Computed values

gaseous Si(O)MeF, name: fluoro(methyl)oxosilicon by binary-encounter-Bethe (BEB) theory on Hartree-Fock orbitals with an ωB97M-V threshold (remark: not checked against measurements) → total cross section for ionization by electron impact at 100 eV 7.72 Å², total cross section for ionization by electron impact at 200 eV 6.48 Å², total cross section for ionization by electron impact at 500 eV 3.98 Å², total cross section for ionization by electron impact at 1000 eV 2.46 Å²